First-principles data

Formula, Symmetry, Case, Theory, Remark, Result
LaCoIr, Imma, under 20 GPa, DFT-PBEsol, -, density of states within about 0.2 eV of the Fermi energy 0.913 states/eV per atom
MgPtGa, P63/mmc, -, WC, -, theoretical Eg 0.00 eV
Ag2MnGaSe4, Fmm2, -, DFT-PBEsol, -, net spin moment 0.50 μB per atom
WAu5, P-62m, +2.4% biaxial strain in the (0001) plane, MN12-L, -, density of states within about 0.2 eV of the Fermi energy 0.524 states/eV per atom
Ge2SnS3, P-3m1, -, DFT-r2SCAN, -, a-axis length 3.901 Å; length of lattice vector c 9.630 Å; D_calc 4.711 g/cm³; mean distance to the closest neighbouring atom 2.743 Å
LaSb, P63/mmc, -, PET-OMat-S (machine-learned potential), -, E − E(Pm-3m) -19.72 meV atom⁻¹
WSnSeS3, -, nanosheet, DFT-PBEsol, -, theoretical Eg 0.00 eV
C7H9NO2S, P1, at 2 GPa, HSE06+D3, -, theoretical smallest direct gap 5.006 eV
CuInCl4, C2/m, -, r2SCAN+D3(BJ), -, formation enthalpy -1.09 eV/atom
CuBeSe2, I-42d, -, WC, -, density of states within about 0.2 eV of the Fermi energy 0.674 states/eV per atom
FePtPdNi, Pmm2, -3.6% (100) biaxial strain, DFT-PBEsol, -, density of states within about 0.4 eV of the Fermi energy 0.936 states/eV per atom; spin polarization near the Fermi level -54.85 %; maximum local spin moment 3.149 Bohr magnetons; strain energy 35.89 meV atom⁻¹; average in-plane stress (tensile positive) -12.75 GPa
TaNb2MoAs4, Pmm2, -, DFT-r2SCAN, -, a-axis length 3.403 Å; cell parameter along the b axis 3.419 Å; length of lattice vector c 11.81 Å; D_calc 9.212 g/cm³; mean distance to the closest neighbouring atom 2.600 Å
Sc3SnN2, P63/mmc, -, DFT-HSE06, -, bulk modulus B 142 GPa
Ta2MoOs, Fm-3m, -, MACE-MPA-0 (machine-learned potential), -, longitudinal sound speed in the polycrystalline material 5.742 km/s; transverse elastic wave velocity in the polycrystal 2.979 km/s; elastic-constant Debye temperature TD 390.7 K
Sr2CoGe, R3m, +2% uniaxial strain along [0001], PBEsol+DMFT, -, largest lasting magnetic moment of any d shell in the paramagnetic regime 0.324 Bohr magnetons; maximum instantaneous local moment of a d shell 1.420 Bohr magnetons; mass enhancement m*/m 1.307
BaIn2B2O7, Cmcm, -, DFT (LDA), -, effective mass of electrons 0.43 mₑ
V6WPd, Fmmm, -, DFT-HSE06, -, density of states within about 0.4 eV of the Fermi energy 0.650 states/eV per atom
Sr2Zn3Al, P-6m2, -, DFT-PBEsol, -, theoretical Eg 0.00 eV
FeCo5Pd, R3m, -2.4% axial strain in the [11-20] direction, EAM (force field), -, strain energy 3.462 meV atom⁻¹; uniaxial stress (tension positive) -4.148 GPa
Lu2RuIr, Fm-3m, -, TASK, -, theoretical Eg 0.00 eV
FeNi2Se4, C2/m, up-up-down magnetic order, BLYP, -, density of states within about 0.4 eV of the Fermi energy 0.781 states/eV per atom; spin polarization near the Fermi level -5.99 %; maximum local spin moment 1.204 Bohr magnetons
VRu2Ga, P42/mmc, -, TPSS, doubtful: it includes the strain energy of another functional's geometry, formation enthalpy -0.45 eV/atom
V3NbAl2N2, P3m1, -, DFT-r2SCAN, -, D_calc 5.600 g/cm³; mean distance to the closest neighbouring atom 2.205 Å; a-axis length 2.886 Å; length of lattice vector c 13.48 Å; average V-site bond length (3 nearest neighbors) 2.007 Å
Cs2UBr6, Fm-3m, -, DFT-HSE06, -, net spin moment 0.22 μB per atom